Simulation summary

Task: estimate the harmonic transition-state theory on RPBE//rev-vdW-DF2 result for the reaction PtCl2(CO)2* → PtCl(CO)2* + Cl* on Si-terminated PtSi(011) (axes b < a < c) precovered with 5.7 Cl per nm² (1.58 nm² cell) (remark: the saddle has no imaginary mode on a rigid slab; the surface itself rearranges; the saddle is mainly another motion than the bond's breaking; may be too fast, as any rise to the separated fragments isn't counted).
Answer: log10(reaction probability per collision from the gas) at 300 °C, site blocking by the layer ignored -38.1

Task: estimate the hybrid DFT (HSE06) result for the vacancy-F pair (V$_\text{Ge}$–F$_\text{O}$) in α-quartz germanium oxide (charge 0, spin 1/2, about C1 symmetry, nucleus: O with 1 Ge at 1.77 Å, with the most spin).
Answer: isotropic ¹⁷O HFCC -36.6 MHz, uniaxial hyperfine constant b of the oxygen-17 nucleus (A∥ = a + 2b) -138 MHz, ¹⁷O nuclear quadrupole coupling e²Qq/h -14.8 MHz, electric field gradient asymmetry parameter 0.87, site spin magnetisation (Voronoi-cell integration) 0.958 electrons and s-orbital spin population in the atom's PAW sphere 0.012 electrons

Q: What does DFT (r2SCAN) give for Ni replacing Mo (Ni$_\text{Mo}$) in MoC (molybdenum monocarbide) in P$\bar{6}$m2 (element-rich limits at μ$_i$ = μ$_i$(pure element) or where a vacancy formation energy reaches zero, other compounds neglected) (remark: not checked against measurements)?
A: The solution energy of Ni under Mo-rich conditions, relative to bulk Ni is 3.18 eV and the solution energy of Ni under C-rich conditions, relative to bulk Ni is 2.75 eV.

Q: What does hybrid DFT (HSE06) give for Ag replacing Si (Ag$_\text{Si}$) in quartz (silicon(IV) oxide) in P3$_2$21 (charge +1, spin 1, about C1 symmetry, nucleus: O with 1 Si at 1.70 Å and 1 Ag at 2.23 Å, 2.94 Å from the atom with the most spin) (remark: a lower, rearranged state exists; may be spin-contaminated)?
A: The smallest-magnitude principal value of the ¹⁷O hyperfine tensor is 43.7 MHz, the oxygen-17 hyperfine interaction tensor eigenvalue with the middle absolute value is 45.8 MHz, the ¹⁷O HFC principal value A$_{ii}$ (greatest in magnitude) is -156 MHz and the core-polarization contribution to the ¹⁷O isotropic hyperfine coupling constant is 56.5 MHz.

Q: What does LC-ωPBE-D3(BJ)/SMD//B3LYP-D4 give for aqueous-phase Si–C bond cleavage by H2O in a Si(OH)$_3$-CH$_3$ cluster model of low-k organosilicate glass (4 further explicit waters, in pure water, an alternative to the lowest path found, dissociative path) (remark: this method missed its lab check; rough, as a constrained structure stands in for a saddle)?
A: The Gibbs free energy barrier at 25 °C (largest rise from the reactants or any preceding minimum) is 208.2 kJ/mol.

Task: estimate the harmonic transition-state theory on RPBE//rev-vdW-DF2 result for the reaction Co(EtCp)* → Co* + (EtCp)* on Co/Si-terminated CoSi2(110).
Answer: log10 of the rate constant of the forward reaction in s⁻¹ at 200 °C 7.3, log10 of the rate constant of the forward reaction in s⁻¹ at 300 °C 8.3, log10 of the rate constant of the forward reaction in s⁻¹ at 400 °C 9.1 and log₁₀(k_−1/s⁻¹), reverse step, per site with θ = 1 for each reacting adsorbate, T = 300 °C 7.2

Q: What does HISS give for O_i near the SiO$_2$/4H-SiC(1$\bar{1}$00) interface (0.1 Å inward from interface 2 in amorphous SiO$_2$, bonded to 1 C + 2 Si at q = +2 and to 2 Si at q = -2) (remark: one site in one model; one charge is only metastable; its rebonding leaves an atom further out short of a bond; its depth differs with its charge; the same calculation in HSE06 missed its lab check)?
A: The 0/-1 CTL referenced to the 4H-SiC VBM is 3.75 eV.

Q: What does r²SCAN on HSE06 geometries give for Pt replacing Zr (Pt$_\text{Zr}$) in monoclinic zirconium oxide in P2$_1$/c (charge -3, spin 1/2, about C1 symmetry, nucleus: O with 1 Pt at 2.03 Å and 3 Zr at 2.07 to 2.23 Å, 2.03 Å from the atom with the most spin) (remark: this charge is never the stable one)?
A: The ¹⁷O nuclear quadrupole coupling e²Qq/h is -3.04 MHz and the site spin magnetisation (Voronoi-cell integration) is 0.018 electrons.

Task: estimate the HSE06 on r²SCAN geometries result for a Zn atom (bonded to 4 O; to 5 O without the defect; 3.94 Å from the defect) at an O vacancy holding one H (charge +1; as H on metal; the missing O was bonded to 2 Ga and 1 Zn; nearest metals Ga at 1.7 Å, Zn at 2.0 Å, Ga at 2.9 Å, Zn at 3.1 Å and Ga at 3.4 Å) in amorphous gallium zinc oxide with an atomic Ga:Zn ratio of 1:5 (remark: such values missed their lab check; a learned potential made the glass).
Answer: C_Q(⁶⁷Zn) -24.0 MHz

Q: What does harmonic transition-state theory on RPBE//rev-vdW-DF2 give for the reaction SiH4* → SiH3* + H* on Mo(110) precovered with 1.7 acac per nm² (1.75 nm² cell, acac: acetylacetonate) (remark: the search may have missed a lower arrangement of the layer; no saddle, as the path falls straight to the products)?
A: The log10(reaction probability per collision from the gas) at 300 °C, site blocking by the layer ignored is 0.0.

Task: estimate the HSE06 on r²SCAN geometries result for an H atom (of a hydroxyl; nearest O at 0.993 and 1.69 Å; its O has Zn at 2.01 Å (which has 3 O), In at 2.12 Å (5 O), In at 2.62 Å (7 O)) at an O vacancy holding two H (charge +2; as one H on metal and a hydroxyl; the missing O was bonded to 1 In and 3 Zn; nearest metals Zn at 1.9 Å, Zn at 2.0 Å, In at 2.2 Å, Zn at 2.2 Å and Zn at 2.8 Å) in amorphous indium zinc oxide with an atomic In:Zn ratio of 1:2 (remark: such values missed their lab check, which had only other elements; a learned potential made the glass).
Answer: ²H QCC (C_Q) 0.208 MHz and quadrupolar asymmetry parameter η$_Q$ 0.08

Q: What does r²SCAN on HSE06 geometries give for the F-B pair (F$_\text{N}$–B$_\text{Ga}$) in wurtzite gallium mononitride in P6$_3$mc (charge +1, spin 1/2, about C1 symmetry, nucleus: F with 2 Ga at 1.95 to 1.97 Å, part of the defect, 2.59 Å from the atom with the most spin) (remark: this charge is never the stable one)?
A: The site spin magnetisation (Voronoi-cell integration) is 0.119 electrons.

Task: estimate the harmonic transition-state theory on optB88-vdW//rev-vdW-DF2 result for the step SiH$_4$* → SiH$_3$* + H* on hfac-precovered Ir(211) (1.6 hfac/nm²) (1.82 nm² cell, hfac: hexafluoroacetylacetonate) (remark: the same calculation in rev-vdW-DF2 missed its lab check on clean surfaces' barriers; it may split as it lands; the saddle is mainly another motion than the bond's breaking; may be too fast, as any rise to the separated fragments isn't counted; a reactant or product has no intact minimum).
Answer: log10 of the rate constant of the forward reaction in s⁻¹ at 200 °C 8.3, log10 of the rate constant of the forward reaction in s⁻¹ at 300 °C 8.8 and log10 of the rate constant of the forward reaction in s⁻¹ at 400 °C 9.1

Q: What does DFT (r2SCAN) give for ZrO$_2$ with the monoclinic P21/c structure, Al acceptors on 12.5% of the cation sublattice, O-site vacancies (3.12%) providing charge compensation (ε$_{xx}$ = ε$_{yy}$ = +2% referred to the polar phase's (111) plane, this phase's own lowest-energy orientation, one SQS realization, Zr$_{28}$Al$_4$O$_{62}$) (remark: not checked against measurements)?
A: The min(a$_{pc}$, b$_{pc}$, c$_{pc}$) is 4.941 Å, the intermediate pseudo-cubic cell parameter is 5.141 Å and the largest pseudocubic lattice parameter is 5.341 Å.

Q: What does DFT-PBEsol give for the band of the N-H stretch of weakly hydrogen-bonded NH bonded to two Si (2 modes per cell) at the reacting site before the step N-H* + B2H6 → N-B2H5* + H2 on β-Si3N4(0001) with 6.0 NH2 and 6.0 NH per nm² (1.5 nm² cell) (remark: such values missed their lab check in r2SCAN+rVV10)?
A: The intensity-weighted average harmonic wavenumber is 3162 cm⁻¹.

Q: What does detailed balance with unit sticking on rev-vdW-DF2 give for AlCl3 adsorbed on Al/Cu-terminated θ-CuAl2(101) (remark: this method missed its lab check on binding energies)?
A: The log10 of the thermal desorption rate constant k$_{des}$ in s⁻¹ at 200 °C is 0.1, the log10 of the thermal desorption rate constant k$_{des}$ in s⁻¹ at 300 °C is 2.8 and the log10 of the thermal desorption rate constant k$_{des}$ in s⁻¹ at 400 °C is 4.7.